With PBEsol on HSE06 geometries, we obtain for a vacancy of Si next to interstitial H in α-quartz SiO2 in P3221 (charge +1, spin 1, about C1 symmetry, nucleus: O with 2 Si at 1.69 to 1.70 Å, part of the defect, 2.87 Å from the atom with the most spin) a ¹⁷O isotropic hyperfine coupling constant of 0.92 MHz, a ¹⁷O anisotropic hfi parameter (A∥ − a)/2 of -0.24 MHz, a ¹⁷O nuclear quadrupole coupling e²Qq/h of -7.29 MHz and a ∫(ρ↑ − ρ↓) dV over the atom's Voronoi cell of 0.002 electrons.